DFT results

Crystal, Symmetry, Case, Method, Result
BaAu2O4, I41/a, at 600 K, r2SCAN meta-GGA, cubic forces at classical thermal displacements percent of harmonic 21; four phonon percent of heat carrying phonons scattering 10; tunnelling percent of conductivity 6
Mg3(BO3)F3, P6_3/m, electrons, r2SCAN + SOC, Seebeck coefficient at 900 K (doping 1e+18 per cm³) -551 μV/K; Seebeck coefficient at 900 K (doping 1e+19 per cm³) -354 μV/K; Seebeck coefficient at 900 K (doping 1e+20 per cm³) -170 μV/K
Sc3TaO7, C2221, electrons, HSE06 + SOC, Seebeck coefficient at 300 K (doping 1e+18 per cm³) -606 μV/K; Seebeck coefficient at 300 K (doping 1e+19 per cm³) -410 μV/K; Seebeck coefficient at 300 K (doping 1e+20 per cm³) -226 μV/K; Seebeck coefficient at 300 K (doping 1e+21 per cm³) -99 μV/K
gold indium sulfide (AuInS), P2_1/c, 300 K, r2SCAN meta-GGA, median speed (heat carriers along the worst direction) 0.96 km/s; median lifetime (heat carriers along the worst direction) 100 ps